First-principles data

Co2P2Zr in #164 (+3% uniaxial deformation along [11-20]) was studied in GGA-PBEsol, where its lowest Γ-point phonon frequency excluding acoustic modes (imaginary reported as negative) equals 162.7 cm^-1.
ordered In0.75Al0.25As0.75Sb0.25 in #25 (at 2 GPa) was studied in AM05, where its cell volume per atom equals 27 Å^3/atom.
Within WC, AlHg3La in #107 ((001) plane strained biaxially by +0.5%) is found to have a DOS near EF (about ±0.2 eV) of 0.433 states/eV per atom.
AuV in #11 was studied in GGA-PBEsol (remark: without LO-TO splitting), where its highest optical phonon frequency at Γ equals 290 cm^-1.
ordered Sc0.5In0.5N in #156 (at 4 GPa) was studied in GGA-PBEsol, where its cell volume per atom equals 14 Å^3/atom.
Within r²SCAN, Sn3Pb2Si3 in Amm2 (at 2 GPa) is found to have a cell length a of 4.337 angstrom, a length of lattice vector b of 8.649 angstrom, a c-axis lattice parameter of 12.48 angstrom, a theoretical density of 6.061 g/cm3, a mean nearest-neighbour distance of 2.566 angstrom and a shortest Sn nearest-neighbour distance of 2.609 angstrom.
C2MoSi2Ti3 in #25 was studied in r²SCAN+SOC, where its cell volume per atom equals 14 Å^3/atom.
NbPd2 in #12 was studied in revTPSS, where its calculated bandgap energy equals 0.0 eV.
HfPt2Cu in I4/mmm was studied in GGA-PBEsol, where its bulk modulus B0 equals 223 GPa.
Within r²SCAN, ordered Al2SnTe0.5S0.5 in #82 is found to have a theoretical density of 3.817 g/cm3, a mean nearest-neighbour distance of 2.541 angstrom, a cell length a of 6.017 angstrom, a c-axis lattice parameter of 12.14 angstrom and a ⟨dNN⟩ (Al site, 4-fold coordination) of 2.616 angstrom.
Within GGA-PBEsol, Zr2Pt2GeSn in R3m is found to have a heat of formation of -1.0 eV per atom.
Within DFT-LDA, ordered ZrS0.5Se0.5Te in #156 (uniaxial ε_[11-20] = +1.6%, ε⊥ = 0) is found to have a DOS near EF (about ±0.2 eV) of 0.433 states/eV per atom.
Within r²SCAN, NbNiPt in C2/c (+1.5% biaxial strain in the (001) plane) is found to have a longest Pt–X distance (X = first-shell neighbor) of 2.813 angstrom and an ε⊥ (normal to the (001) plane) of -1.098 %.
AgCuGa2S2Te2 in #5 was studied in N12 (remark: doubtful: the gap is so narrow that the bands may be inverted), where its harmonic mean of the directional hole effective masses equals 0.169 mₑ.
Ca2RuH6 in Fm-3m was studied in GGA-PBEsol, where its heat of formation equals -0.7 eV per atom.
Within rVV10, Cd6TeS5 in Cm is found to have a lowest Γ-point phonon frequency excluding acoustic modes (imaginary reported as negative) of 17.02 cm^-1.
Within HSE, Co2Ni3RhZn6 in #71 is found to have a DOS near EF (about ±0.4 eV) of 0.335 states/eV per atom.
Within r²SCAN-L, NaTlSe2 in P-6m2 is found to have a cell volume per atom of 30 Å^3/atom.
Within PBEsol+DMFT, LaNbPt2Ta in #119 is found to have a calculated bandgap energy of 0.0 eV.
F3In in #167 was studied in DFT-LDA (remark: doubtful: it relaxed to a cell whose proportions differ from the given one's by over 8%), where its heat of formation equals -2.7 eV per atom. In experiments on it, the formation enthalpy is -1189.9 kJ/mol, or -3.0831 eV/atom (298 K).
B11 AgTi was studied in r²SCAN (remark: without LO-TO splitting), where its highest optical phonon frequency at Γ equals 301 cm^-1.
Hg4S3Se in Pmn21 was studied in optB88-vdW, where its cell volume per atom equals 27 Å^3/atom.
Within BEEF-vdW, Ag3Ca6CuMg2 in #107 is found to have a DOS near EF (about ±0.4 eV) of 0.760 states/eV per atom and an energy relative to the composition-weighted average of Ca3MgAg2 and Ca3MgCu2 in their P4/mmm forms of 4.293 meV per atom.
Sr2CuZn in R3m (+2.4% uniaxial strain along [11-20]) was studied in GGA-PBEsol, where its DOS near EF (about ±0.2 eV) equals 0.670 states/eV per atom, its average band velocity magnitude at EF equals 4.926 10⁵ m/s, its energy relative to the unstrained structure equals 1.427 meV per atom and its σ_uniaxial (tensile > 0) equals 0.708 GPa.